Calculated properties

[transition-state theory on HSE06-D3(BJ)//r2SCAN+rVV10] H-terminated Ge(100)-(2×1) (one H per dimer atom), etch step (*Ge)Ge(OH)3 + H2O(g) → *GeH + Ge(OH)4(g) (H2O breaking the last Ge-Ge back bond; once the site has reacted with 2 H2O), in-plane cell area of 1.28 nm² (remark: r2SCAN+rVV10 missed its lab check on barriers): base-10 logarithm of the reaction rate in s⁻¹ per unoccupied site, starting from the gaseous reactant at 1 Torr and 25 °C = -19.5, base-10 logarithm of the reaction rate in s⁻¹ per unoccupied site, starting from the gaseous reactant at 1 Torr and 250 °C = -10.3, base-10 logarithm of the reaction rate in s⁻¹ per unoccupied site, starting from the gaseous reactant at 1 Torr and 600 °C = -5.3, log10 of the elementary-step rate constant in s⁻¹ from the adsorbed state at T = 25 °C = -15.9, log10 of the elementary-step rate constant in s⁻¹ from the adsorbed state at T = 250 °C = -4.1, log10 of the elementary-step rate constant in s⁻¹ from the adsorbed state at T = 600 °C = 2.2
[transition-state theory on RPBE//r2SCAN+rVV10] α-cristobalite SiO2(101) with 4.9 single silanols per nm², reaction O-SiH2(NEt2)* + O3 → O-SiH2(NEtCHMe-OOOH)* (oxidant's insertion; following O-H* + SiH2(NEt2)2 → O-SiH2(NEt2)* + HNEt2; the grafted Si is bonded to one O of the surface), 1.63 nm² cell (remark: not checked against measurements; one determinant describes ozone poorly; other bonds change too): log₁₀ of the rate of crossing the barrier from the gas, per free site, in s⁻¹, at p = 1 Torr and T = 100 °C = 0.1, log₁₀ of the rate of crossing the barrier from the gas, per free site, in s⁻¹, at p = 1 Torr and T = 200 °C = 0.3, log₁₀ of the rate of crossing the barrier from the gas, per free site, in s⁻¹, at p = 1 Torr and T = 300 °C = 0.5, log₁₀ of the rate of crossing the barrier from the gas, per free site, in s⁻¹, at p = 1 Torr and T = 400 °C = 0.6
[transition-state theory on HSE06-D3(BJ)//r2SCAN+rVV10 with a ωB97M-V cluster correction] Cl-terminated Si(100)-(2×1) (one Cl per dimer atom), etch step (*Si)2(*SiCl)CCl + HCl(g) → (*Si)2CHCl + *SiCl2 (HCl breaking the C-Si dimer bond; C in place of the reacting Si atom), in-plane cell area of 1.18 nm² (remark: r2SCAN+rVV10 missed its lab check on barriers; a lower path may exist): base-10 logarithm of the reaction rate in s⁻¹ per unoccupied site, starting from the gaseous reactant at 1 Torr and 25 °C = -29.9, base-10 logarithm of the reaction rate in s⁻¹ per unoccupied site, starting from the gaseous reactant at 1 Torr and 250 °C = -15.7, base-10 logarithm of the reaction rate in s⁻¹ per unoccupied site, starting from the gaseous reactant at 1 Torr and 600 °C = -8.0, log10 of the elementary-step rate constant in s⁻¹ from the adsorbed state at T = 25 °C = -23.4
[transition-state theory on r2SCAN+rVV10] β-Si3N4(0001) with 6.0 NH2 and 6.0 NH per nm², reaction N-WCl4* + N2H4 → N-WCl3(NHNH2)* + HCl (co-reactant's ligand exchange; following N-H* + WCl5 → N-WCl4* + HCl; the grafted W is bonded to one N of the surface; one surface proton has also moved), 1.50 nm² cell (remark: this method missed its lab check on barriers; a lower path may exist; the products lie above the transition state): log₁₀ of the rate of crossing the barrier from the gas, per free site, in s⁻¹, at p = 1 Torr and T = 200 °C = 1.3, log₁₀ of the rate of crossing the barrier from the gas, per free site, in s⁻¹, at p = 1 Torr and T = 300 °C = 1.4, log₁₀ of the rate of crossing the barrier from the gas, per free site, in s⁻¹, at p = 1 Torr and T = 400 °C = 1.6, log10 k_ads→TS (k in s⁻¹) at 100 °C = -1.1, log10 k_ads→TS (k in s⁻¹) at 200 °C = 2.0, log10 k_ads→TS (k in s⁻¹) at 300 °C = 4.0